DFT results

When Ag<sub>2</sub>Pb<sub>3</sub>Br<sub>8</sub> in C2/m is calculated with r²SCAN shifted to the HSE06 gap with spin–orbit coupling, the long-wavelength refractive index is 2.21, the electronic part of the relative permittivity (ε<sub>el</sub>) is 4.88, the refractive index at 589 nm is 2.35, the birefringence Δn at long wavelengths is 0.085, the optical anisotropy Δn (589 nm) is 0.104 and the Abbe number is 11.
We ran r²SCAN shifted to the HSE06 gap on Nd<sub>4</sub>Si<sub>2</sub>O<sub>7</sub>S<sub>3</sub> in I4<sub>1</sub>/amd and found that its long-wavelength refractive index is 2.17, its electronic part of the relative permittivity (ε<sub>el</sub>) is 4.70, its refractive index at 589 nm is 2.24, its birefringence Δn at long wavelengths is 0.007, its optical anisotropy Δn (589 nm) is 0.005 and its Abbe number is 21.
When C<sub>11</sub>H<sub>12</sub>Cl<sub>2</sub>N<sub>2</sub>OS in P-1 is calculated with r²SCAN+rVV10 shifted to the HSE06 gap, the long-wavelength refractive index is 1.77, the electronic part of the relative permittivity (ε<sub>el</sub>) is 3.14, the refractive index at 589 nm is 1.82, the birefringence Δn at long wavelengths is 0.145, the optical anisotropy Δn (589 nm) is 0.162 and the Abbe number is 24.
When AgSeS<sub>5</sub> in P-1 is calculated with r²SCAN+rVV10 shifted to the HSE06 gap, the long-wavelength refractive index is 3.15, the electronic part of the relative permittivity (ε<sub>el</sub>) is 9.94, the refractive index at 589 nm is 2.24, the birefringence Δn at long wavelengths is 1.272, the optical anisotropy Δn (589 nm) is 1.226 and the direct absorption onset at α = 1 μm⁻¹ is 0.93 eV.
When KCd<sub>2</sub>Cl<sub>5</sub> in Cmcm is calculated with r²SCAN+rVV10 shifted to the HSE06 gap, the long-wavelength refractive index is 1.79, the electronic part of the relative permittivity (ε<sub>el</sub>) is 3.21, the refractive index at 589 nm is 1.82, the birefringence Δn at long wavelengths is 0.021, the optical anisotropy Δn (589 nm) is 0.024 and the Abbe number is 35.
When RbTl2CdCl5 in Immm is calculated with r²SCAN+rVV10 shifted to the HSE06 gap, the long-wavelength refractive index is 1.87, the electronic part of the relative permittivity (ε<sub>el</sub>) is 3.50, the refractive index at 589 nm is 1.92, the birefringence Δn at long wavelengths is 0.072, the optical anisotropy Δn (589 nm) is 0.083 and the Abbe number is 24.
We ran r²SCAN+U shifted to the HSE06 gap on LaMoO<sub>4</sub> in I4<sub>1</sub>/a and found that its long-wavelength refractive index is 2.19, its electronic part of the relative permittivity (ε<sub>el</sub>) is 4.81, its refractive index at 589 nm is 2.24, its birefringence Δn at long wavelengths is 0.039, its optical anisotropy Δn (589 nm) is 0.145 and its direct absorption onset at α = 1 μm⁻¹ is 1.80 eV.
We ran r²SCAN+U shifted to the HSE06 gap on Na<sub>3</sub>U<sub>4</sub>O<sub>12</sub> in R-3 and found that its long-wavelength refractive index is 2.03, its electronic part of the relative permittivity (ε<sub>el</sub>) is 4.13, its refractive index at 589 nm is 2.09, its birefringence Δn at long wavelengths is 0.001, its optical anisotropy Δn (589 nm) is 0.001 and its Abbe number is 25.
When Li<sub>2</sub>Ca<sub>3</sub>Br<sub>8</sub> in Cmce is calculated with r²SCAN+rVV10 shifted to the HSE06 gap, the long-wavelength refractive index is 1.74, the electronic part of the relative permittivity (ε<sub>el</sub>) is 3.04, the refractive index at 589 nm is 1.77, the birefringence Δn at long wavelengths is 0.010, the optical anisotropy Δn (589 nm) is 0.011 and the Abbe number is 36.
When InAl3N4 in Cm is calculated with r²SCAN shifted to the HSE06 gap, the long-wavelength refractive index is 2.12, the electronic part of the relative permittivity (ε<sub>el</sub>) is 4.51, the refractive index at 589 nm is 2.18, the birefringence Δn at long wavelengths is 0.068, the optical anisotropy Δn (589 nm) is 0.078 and the Abbe number is 27.
When vacancy-ordered double perovskite Tl<sub>2</sub>ZrCl<sub>6</sub> is calculated with r²SCAN+rVV10 shifted to the HSE06 gap, the long-wavelength refractive index is 2.01, the electronic part of the relative permittivity (ε<sub>el</sub>) is 4.02, the refractive index at 589 nm is 2.06, the Abbe number is 24, the direct absorption onset at α = 1 μm⁻¹ is 4.83 eV and the computed absorption onset relative to the band gap is 0.31 eV.
We ran r²SCAN+rVV10 shifted to the HSE06 gap on InICl2 in P-1 and found that its long-wavelength refractive index is 1.99, its electronic part of the relative permittivity (ε<sub>el</sub>) is 3.96, its refractive index at 589 nm is 2.06, its birefringence Δn at long wavelengths is 0.156, its optical anisotropy Δn (589 nm) is 0.203 and its Abbe number is 17.